At the HSE06 ΔSCF on r2SCAN+rVV10 geometries level, a surface Mg atom (bonded to 5 O, and to F of the adsorbate; level with the adsorbate-free surface's top heavy atom; one of 2 alike) beside intact adsorbed BF3 on pristine MgO(100) (adsorption density 0.71 nm⁻²) (remark: its lab check passed, but had no case like this) shows a Mg 2p3/2 relative binding energy (substrate line set to zero) of 0.87 eV.
At the PBEsol ΔSCF on r2SCAN+rVV10 geometries level, a Mg atom (bonded to 2 C, and to 4 W of the surface) of intact adsorbed MgCp2 on adsorbate-free W (110) facet (adsorption density 0.88 nm⁻²) (remark: not checked against measurements; partly dissociated, with a bond stretched by over 18%) shows a core-level Mg 2p3/2 binding-energy shift (relative to Mg bonded to 10 C in gaseous MgCp2, after adding the adsorbate-free surface's work function) of -1.89 eV.
At the PBEsol ΔSCF on r2SCAN+rVV10 geometries level, a Mg atom (in C5H5Mg; bonded to 5 C, and to 3 O of the surface) of the adsorbed product of the step O-H* + MgCp2 → O-Mg(C5H5)* + CpH on hydroxylated wurtzite ZnO(10-10), with 3.0 terminal OH, 3.0 bridging OH and 3.0 H2O per nm² (coverage 0.75 per nm²) (remark: not checked against measurements; the product may have lower forms) shows a Mg 2p3/2 XPS shift relative to Mg bonded to 10 C in magnesocene vapor of -1.94 eV.